{"formula": "(110) tetragonal Pb1 Yb1 surface", "sg": "P4/mmm", "case": "7.5 Å film", "xc": "r2SCAN", "remark": "doubtful", "density of states within about 0.2 eV of the Fermi level [states/eV per atom]": 2.380}
{"formula": "Y2Te3", "sg": "Fddd", "xc": "HSE06", "calculated smallest direct gap [eV]": 1.276}